First-principles data

Si(111), with one CH3 on each top Si atom, band of the antisymmetric deformation of CH3 bonded to Si (18 modes per cell), 1.2 nm² cell
functional: r2SCAN+rVV10
remark: not checked against measurements; this method's intensities are noisy on Si and Ge, and weak ones by twofold or more
infrared intensity (per cell, field normal to the surface): 0.4 km/mol